PBEsol gives trigonal SrGaAl2As in No. 156 a formation energy per atom of -0.4 eV atom⁻¹.

r²SCAN+rVV10 gives tetragonal MnHg2S3 in No. 119 (remark: doubtful: it includes the strain energy of another functional's geometry) a formation energy per atom of -0.6 eV atom⁻¹.

r2SCAN predicts that trigonal HfW2Mo3C6 in No. 156 has a formation energy per atom of -0.2 eV atom⁻¹.

TPSS predicts that LiPtCdGa in F-43m has a formation energy per atom of -0.5 eV atom⁻¹.